Calculations on Ni4Zn3Al in I4/mmm (at 7.5 GPa) with HSE03 yield a D(E) averaged from about 0.2 eV below to about 0.2 eV above E_F of 0.290 states/eV per atom. With HSEsol, we obtain for Au5Cu in P-62m a D(E) averaged from about 0.2 eV below to about 0.2 eV above E_F of 0.251 states/eV per atom. Calculations on Sr2PdPtSn6 in Amm2 with r2SCAN yield a D(E) averaged from about 0.2 eV below to about 0.2 eV above E_F of 0.346 states/eV per atom. With SCAN+rVV10, we obtain for ordered Ba2Mg0.5Cd0.5 in P4/mmm a D(E) averaged from about 0.2 eV below to about 0.2 eV above E_F of 0.972 states/eV per atom. With r2SCAN, we obtain for CaRu2Sb2 in I4/mmm a D(E) averaged from about 0.2 eV below to about 0.2 eV above E_F of 0.329 states/eV per atom, a directionally averaged bare plasma frequency of 3.618 eV, an in-plane Drude plasma frequency of 3.211 eV, an intraband plasma frequency ω_p (E ∥ c) of 4.320 eV, a directionally averaged resistivity–mean free path product of 22.27 10⁻¹⁶ Ω m² and an in-plane ρ_0 × λ (⊥ c) of 26.87 10⁻¹⁶ Ω m². With r2SCAN, we obtain for AuCu in P213 a D(E) averaged from about 0.2 eV below to about 0.2 eV above E_F of 0.325 states/eV per atom. Calculations on SnPtS2Te2 in P3m1 (-1% biaxial strain in the (0001) plane) with SCAN yield a D(E) averaged from about 0.2 eV below to about 0.2 eV above E_F of 0.238 states/eV per atom. Calculations on Ta3Sn in Pm-3n with optB88-vdW yield a D(E) averaged from about 0.2 eV below to about 0.2 eV above E_F of 1.259 states/eV per atom. With r2SCAN, we obtain for TiVN in P4/nmm a D(E) averaged from about 0.2 eV below to about 0.2 eV above E_F of 0.449 states/eV per atom, a directionally averaged bare plasma frequency of 4.832 eV, an in-plane Drude plasma frequency of 5.233 eV, an intraband plasma frequency ω_p (E ∥ c) of 3.907 eV, a directionally averaged resistivity–mean free path product of 11.06 10⁻¹⁶ Ω m² and an in-plane ρ_0 × λ (⊥ c) of 9.425 10⁻¹⁶ Ω m². Calculations on CaCd2Ag2 in I4/mmm (on the lattice of CaAu2Ag2) with r2SCAN yield a D(E) averaged from about 0.2 eV below to about 0.2 eV above E_F of 0.437 states/eV per atom, a directionally averaged bare plasma frequency of 6.570 eV, an in-plane Drude plasma frequency of 6.414 eV, an intraband plasma frequency ω_p (E ∥ c) of 6.870 eV, a directionally averaged resistivity–mean free path product of 10.78 10⁻¹⁶ Ω m² and an in-plane ρ_0 × λ (⊥ c) of 11.15 10⁻¹⁶ Ω m². With BLYP, we obtain for CdSnAsSb in R3m (+3% uniaxial strain along [0001]) a D(E) averaged from about 0.2 eV below to about 0.2 eV above E_F of 0.106 states/eV per atom, a ΔE vs. the undeformed cell of 4.475 meV/atom and a uniaxial normal stress (compression negative) of 1.285 GPa. With r2SCAN, we obtain for ordered Ge0.25Si0.75 in R-3 (+1% biaxial strain in the (0001) plane, other dimensions held) (remark: doubtful: the average over energy may be far from the value at the Fermi level itself, and can even change the other way) a D(E) averaged from about 0.2 eV below to about 0.2 eV above E_F of 0.062 states/eV per atom. Calculations on CuZr2Sb3 in P-4m2 with HSE06 yield a D(E) averaged from about 0.2 eV below to about 0.2 eV above E_F of 0.283 states/eV per atom. With r2SCAN+rVV10, we obtain for CaHfAu2 in P4/mmm a D(E) averaged from about 0.2 eV below to about 0.2 eV above E_F of 0.657 states/eV per atom and an average Fermi velocity of 4.455 10⁵ m/s. With EV93, we obtain for WTiSiGe3 in Amm2 a D(E) averaged from about 0.2 eV below to about 0.2 eV above E_F of 0.382 states/eV per atom. Calculations on BaNiRhP2 in I-4m2 with LDA yield a D(E) averaged from about 0.2 eV below to about 0.2 eV above E_F of 0.843 states/eV per atom. Calculations on V2H in C222 (on the lattice of Ta2H) with r2SCAN yield a D(E) averaged from about 0.2 eV below to about 0.2 eV above E_F of 0.862 states/eV per atom, an average Fermi velocity of 2.445 10⁵ m/s, a directionally averaged bare plasma frequency of 3.626 eV and a directionally averaged resistivity–mean free path product of 11.49 10⁻¹⁶ Ω m². Calculations on Pt6AuAs in Fm-3m with AM05+SOC yield a D(E) averaged from about 0.2 eV below to about 0.2 eV above E_F of 0.911 states/eV per atom. With GAM, we obtain for VMoGe4 in C2/m a D(E) averaged from about 0.2 eV below to about 0.2 eV above E_F of 0.396 states/eV per atom. Calculations on SrLaFe in Cmcm with PBEsol+SOC yield a D(E) averaged from about 0.2 eV below to about 0.2 eV above E_F of 1.190 states/eV per atom, a maximum atom-resolved spin moment of 1.125 μ_B and a maximum magnitude of the site-projected orbital moment of 0.042 μ_B. With r2SCAN, we obtain for Nb5W2 in R-3m a D(E) averaged from about 0.2 eV below to about 0.2 eV above E_F of 0.961 states/eV per atom. Calculations on HfZrNbTe6 in P3m1 (+1.6% biaxial strain in the (0001) plane, other dimensions held) with r2SCAN+SOC yield a D(E) averaged from about 0.2 eV below to about 0.2 eV above E_F of 0.422 states/eV per atom. Calculations on ordered Ba0.5Sr0.5PtAs in P-3m1 with SCAN+rVV10 yield a D(E) averaged from about 0.2 eV below to about 0.2 eV above E_F of 0.610 states/eV per atom. Calculations on MoP2 in C2/m (at 9 GPa) with LDA yield a D(E) averaged from about 0.2 eV below to about 0.2 eV above E_F of 0.193 states/eV per atom. Calculations on ScPtCuIn in F-43m (on the lattice of ScPtPdIn) with HSE06 yield a D(E) averaged from about 0.2 eV below to about 0.2 eV above E_F of 0.413 states/eV per atom and an average Fermi velocity of 6.904 10⁵ m/s. Calculations on ScNb2Si2 in P4/mbm with LDA yield a D(E) averaged from about 0.2 eV below to about 0.2 eV above E_F of 0.466 states/eV per atom. With PBEsol, we obtain for TiWRhAl3 in Amm2 a D(E) averaged from about 0.2 eV below to about 0.2 eV above E_F of 0.590 states/eV per atom, a polycrystalline shear modulus in the Voigt-Reuss-Hill approximation of 71.98 GPa, a Young's modulus (Voigt–Reuss–Hill average) of 189.0 GPa, a directionally averaged bare plasma frequency of 3.022 eV, a directionally averaged resistivity–mean free path product of 18.20 10⁻¹⁶ Ω m² and a ν_H of 0.313. With BLYP+SOC, we obtain for IrSi2 in I4/mcm a D(E) averaged from about 0.2 eV below to about 0.2 eV above E_F of 0.278 states/eV per atom. Calculations on PbGe4 in R3m with optB88-vdW yield a D(E) averaged from about 0.2 eV below to about 0.2 eV above E_F of 0.117 states/eV per atom. With r2SCAN+SOC, we obtain for MoSiC2 in R3m a D(E) averaged from about 0.2 eV below to about 0.2 eV above E_F of 0.359 states/eV per atom and an average Fermi velocity of 3.170 10⁵ m/s. With HSE03, we obtain for Y4CS2 in Cmmm a D(E) averaged from about 0.2 eV below to about 0.2 eV above E_F of 0.411 states/eV per atom. With r2SCAN, we obtain for SrRuSi3 in I4mm (on the lattice of SrRuGe3) a D(E) averaged from about 0.2 eV below to about 0.2 eV above E_F of 0.555 states/eV per atom, a directionally averaged bare plasma frequency of 3.961 eV, an in-plane Drude plasma frequency of 4.084 eV, an intraband plasma frequency ω_p (E ∥ c) of 3.703 eV, a directionally averaged resistivity–mean free path product of 16.02 10⁻¹⁶ Ω m² and an in-plane ρ_0 × λ (⊥ c) of 15.17 10⁻¹⁶ Ω m².